Simulation summary

marcasite FeTe2 [Pnnm], -2% uniaxial strain along [010] / RPBE (remark: doubtful: the gap is so narrow that the bands may be crossed or inverted) / computed band gap: 0.06 eV [measured: unstrained FeTe2 (Pnnm): band gap 0.92 eV (thermal gap)]
AgAuPd$_4$Sn$_4$ [Pm], [100]–[010] shear strain: +1.5% / LAK / computed band gap: 0.00 eV
GaP [R-3m] / HSEsol / computed band gap: 1.42 eV [measured: GaP (phase not stated): band gap 2.26 eV (indirect, approximate)]
HfO$_8$SiSnZr [Pmmm] / HSE06 hybrid DFT / computed band gap: 3.42 eV
ordered AlP$_{0.2}$As$_{0.8}$ [I$\bar{4}$] / HSE06@PBE / computed band gap: 2.12 eV
SnS (stannous sulfide), two-dimensional structure / PW91 / computed band gap: 1.58 eV
Bi$_4$CdGa$_4$Ni [C222], under 4.5 GPa / DFT-LDA / computed band gap: 0.00 eV
B$_2$In$_2$N$_3$Sb [Amm2] / GGA-PBE / computed band gap: 0.00 eV
SrCaSn2O6 [P4/mmm] / PW91 / computed band gap: 0.64 eV
Cu$_5$In$_3$O$_4$ [C2] / GGA-PBE / computed band gap: 0.00 eV
Nb$_3$O$_8$Ti [C2/m], ε$_{biax}$ = -4.5% in the (001) plane, all other strains zero / GGA-PBE / computed band gap: 0.00 eV
Al$_3$As$_2$Ga$_2$P$_3$ [R3m], uniaxial strain ∥ [0001]: +2.25% / PBE+D3(BJ) / computed band gap: 1.09 eV